DFT results

Calculations on a (101)-oriented surface of Ag2CuSbTe4 (I-42m) with r2SCAN+rVV10 yield a surface energy σ of 0.3 J/m2.
Calculations on the (010) surface of HfTa2Sb (Cmcm) with r2SCAN+rVV10 yield a surface energy σ of 1.4 J/m2.
Experimentally, TiO2 (rutile, P42/mnm) has a mean surface energy of 2.2 J/m² (calorimetry). With r2SCAN, we obtain for a (110)-oriented surface of ramsdellite titanium dioxide a surface energy σ of 0.7 J/m2.
Calculations on a (211)-oriented surface of AgAu2Ge2Si3P6 (I-42m) with r2SCAN (remark: may be polar) yield a surface energy σ of 0.9 J/m2.